We ran PET-MAD-S 1.6+D3(BJ) (machine-learned potential) on titanium trisulfide (TiS3) (P21/m, monoclinic) and found that its bulk elastic modulus is 41 GPa.

We ran DFT (PBEsol) on the (100) surface plane of scandium oxide (Sc2O3) (C2/m, monoclinic) (thickness t = 16.9 Å) and found that its E_surf is 1.1 J m-2.

We ran DFT (PBE) on the Si2CGe (11-20) surface (P3m1, trigonal) (thickness t = 5.2 Å) and found that its mean nearest-neighbour (NN) spacing is 1.998 angstrom, its film thickness measured between the outermost atomic centers is 4.643 angstrom and its closest atom–atom distance is 1.796 angstrom.

When neutral v_In in bismuth indate (BiInO3) (R32, rhombohedral) (supercell size: 30 atoms) is calculated with AM05 (remark: doubtful), the total spin moment m_s of the cell is 0.125 Bohr magnetons and the max. atomic spin moment m_s is 0.018 Bohr magnetons.

In the lab, Co (β (HCP), P63/mmc) shows a mean surface energy of 2.1 J/m². When the hcp cobalt (0001) surface (P63/mmc, hexagonal) (thickness t = 18.1 Å) is calculated with SevenNet-0 (machine-learned potential), the E_surf is 1.8 J m-2.

We ran r2SCAN+rVV10 on the D023 hafnium trialuminide (100) surface (thickness t = 4.0 Å) and found that its electronic density of states near the Fermi level (within about 0.2 eV) is 0.490 states/eV per atom.

When Bi_Zr in ZrGe2SiO8 (C2/m, monoclinic) (substituted fraction x = 1/4) is calculated with DFT (r2SCAN), the theoretical largest energy gap near the Fermi level is 1.420 eV and the theoretical energy gap between occupied and unoccupied states is 0.371 eV.

We ran DFT (PBE) on an ultrathin sheet of BiSbTe3 (P2/m, monoclinic) (1L) and found that its ionization potential (IP) is 5.1 eV.

We ran DFT (PBEsol) on the CoV2Se4 (010) surface (C2/m, monoclinic) (thickness t = 6.7 Å) and found that its electronic density of states near the Fermi level (within about 0.2 eV) is 0.715 states/eV per atom.

We ran PBE0 on actinium oxychloride (AcOCl) (P4/nmm, tetragonal) and found that its theoretical VBM–CBM gap is 6.5 eV.

When the (110) surface of Cs2SnBr2I4 (Imm2) (6.9 Å film) is calculated with DFT (PBE), the ionization potential (IP) is 5.8 eV.

When ordered AlAs0.5Sb0.5 (Cm, monoclinic) is calculated with PET-OMat-S (machine-learned potential), the isotropic shear modulus μ (Hill approximation) is 26.91 GPa and the VRH-averaged elastic modulus E is 71.17 GPa.

When an ultrathin sheet of BiSbSe2Te is calculated with DFT-LDA, the ionization potential (IP) is 5.9 eV.

When the ordered PbS0.5Se0.5 (11-20) surface (R-3m, rhombohedral) (thickness t = 8.6 Å) is calculated with DFT (r2SCAN) (remark: doubtful: it includes the strain energy of another functional's geometry), the E_surf is 0.3 J m-2.

We ran DFT (r2SCAN) on neutral H_i in Re2C (P63/mmc, hexagonal) (supercell size: 24 atoms) and found that its maximum host-atom displacement is 0.025 angstrom.

We ran DFT (PBE) on K2BiNbO6 (Fm-3m, cubic) and found that its average volume per atom is 14 Å^3/atom.

When W2MoSi6 (C222, orthorhombic) is calculated with DFT (PBE), the a-axis lattice constant is 4.613 angstrom, the lattice constant b is 7.998 angstrom, the c lattice constant is 6.633 angstrom, the D_calc is 8.579 g/cc, the mean nearest-neighbour (NN) spacing is 2.573 angstrom and the Si–neighbour distance averaged over the 10 closest atoms is 2.630 angstrom.

We ran MACE-MPA-0 (machine-learned potential) on the gamma-tellurium dioxide (010) surface (thickness t = 7.7 Å) and found that its E_surf is 0.3 J m-2.

As measured, ZnS (phase not stated) has an electron affinity of 3.8 eV. When the 6H-zinc sulfide (10-10) surface (P63mc, hexagonal) (thickness t = 11.1 Å) is calculated with HSE06@PBE, the conduction band minimum below the vacuum level is 3.9 eV.

When bulk WS2 (P63/mmc) is measured, the smallest direct gap is 1.98 eV (300 K, A exciton transition energy, exciton binding not added). We ran DFT (r2SCAN) on a sheet of WS2 (P63/mmc) (1 layer) and found that its theoretical lowest direct band-gap energy E_dir is 2.054 eV.

We ran DFT (PBEsol) on Sn_Ti in HfZrTiN3 (P3m1, trigonal) (1-in-4 doping, with +3% equibiaxial strain parallel to (0001)) and found that its a-axis lattice constant is 3.230 angstrom, its c lattice constant is 7.581 angstrom, its average bond length at the dopant site (6 nearest neighbors) is 2.233 angstrom and its change in average atomic volume is 1.609 %.

We ran DFT-LDA on neutral v_Zn (site 1 of 3) in BeCd4Zn3Te8 (Pm, monoclinic) (supercell size: 32 atoms) and found that its theoretical largest energy gap near the Fermi level is 1.048 eV and its theoretical energy gap between occupied and unoccupied states is 0.000 eV.

We ran PET-MAD-S 1.6+D3(BJ) (machine-learned potential) on In5GaSe6 (Cm, monoclinic) and found that its isotropic shear modulus μ (Hill approximation) is 15.96 GPa and its VRH-averaged elastic modulus E is 40.47 GPa.

We ran DFT (r2SCAN) on a neutral Sn-on-Ge antisite in SnGe (Pmma) (32-atom cell) and found that its electronic density of states near the Fermi level (within about 0.4 eV) is 0.072 states/eV per atom.

We ran DFT (PBEsol) on an ultrathin sheet of Bi4Sb2Te7S2 and found that its harmonic mean of the directional hole effective masses is 0.258 m₀ and its mixing enthalpy ΔH_mix with respect to Bi4Sb2Te9 and Bi4Sb2S9 in the same 2D structure is 16.64 meV atom⁻¹.

We ran DFT (PBE) on neutral Si_C (site 1 of 2) in ordered Ge0.5Si4.5C (Pm, monoclinic) (24-atom cell, μ_i = μ_i(pure element)) (remark: doubtful: it includes the strain energy of another functional's geometry) and found that its formation energy is 0.5 eV.

When Te_As (site 3 of 3) in In3Al4P4As3 (Cm, monoclinic) (substituted fraction x = 1/9) is calculated with PBE+D3(BJ), the theoretical largest energy gap near the Fermi level is 0.589 eV and the theoretical energy gap between occupied and unoccupied states is 0.000 eV.

When BiPTa2O4Se4 (Cm) is calculated with MACE-MPA-0 (machine-learned potential), the average volume per atom is 22 Å^3/atom.

We ran PBE+rVV10L on ordered Zr0.5Ti0.5Si (Pmn21, orthorhombic) and found that its electronic density of states near the Fermi level (within about 0.2 eV) is 0.290 states/eV per atom.

When K2ReI3Cl3 (Fmm2, orthorhombic) is calculated with DFT (PBE), the mean nearest-neighbour distance of Cl is 2.367 angstrom.

When the (010) surface plane of disilicon dinitride oxide (Si2N2O) (Cmc21, orthorhombic) (thickness t = 11.1 Å) is calculated with DFT (PBE), the ionization potential (IP) is 6.6 eV.

We ran DFT (PBEsol) on GaAlO3 (R32, rhombohedral) and found that its static dielectric constant is 13.